Computed values

At the DFT (PBEsol) level, tantalum niobium chromium carbide (Ta3Nb2CrC6) (#156) (-4.5% uniaxial strain along [1-100]) shows a cell volume per atom of 10.4 Å³/atom.
At the DFT (PBEsol) level, UCuGa intermetallic (#189) (remark: without LO-TO splitting) shows a highest Γ-point phonon frequency of 226 1/cm.